{"compound": "wurtzite CuH", "system": "(11-20) face, outermost layer CuH, subsurface CuH, from the bulk band edges", "method": "r2SCAN", "valence band maximum below the vacuum level [eV]": 4.52}
{"compound": "IrCuF6", "space_group": "P-1", "system": "(010) face, outermost layer F, subsurface 2 F, from the bulk band edges", "method": "r2SCAN", "valence band maximum below the vacuum level [eV]": 7.60}
{"compound": "In2SrSe4", "space_group": "Fddd", "system": "(001) face, outermost layer half a plane of Se, subsurface 2 Sr, 2 Se, In, In, 4 Se, In, In, 2 Se, 2 Sr, 2 Se and In, from the bulk band edges", "method": "HSE06", "valence band maximum below the vacuum level [eV]": 5.69}
{"compound": "Cu2Mg2Sr3Sb4", "space_group": "P-3m1", "system": "(10-10) face, outermost layer half a plane of Sr, subsurface MgCuSb2, from the bulk band edges", "method": "HSE06", "valence band maximum below the vacuum level [eV]": 2.38}
{"compound": "spinel Sc2ZnS4", "system": "(111) face, outermost layer half a plane of Sc, subsurface Zn, from the bulk band edges", "method": "r2SCAN", "valence band maximum below the vacuum level [eV]": 4.84}
{"compound": "tetragonal inverse spinel SnMg2O4", "system": "(100) face, outermost layer half a plane of O, subsurface half a plane of Mg, half a plane of O and MgSn, from the bulk band edges", "method": "HSE06", "valence band maximum below the vacuum level [eV]": 7.51}
{"compound": "Al4CoB2O10", "space_group": "P21/c", "system": "(100) face, outermost layer half a plane of Co, subsurface O, from the bulk band edges", "method": "r2SCAN+U", "valence band maximum below the vacuum level [eV]": 5.53}
{"compound": "C10H18O4Sn2", "space_group": "P-1", "system": "(01-1) face, outermost layer H, subsurface 2 H (out of 3 H), C, half a plane of H, Sn, HC, H (out of 3 H), C, H, 2 H and H, from the bulk band edges", "method": "r2SCAN+rVV10", "valence band maximum below the vacuum level [eV]": 4.61}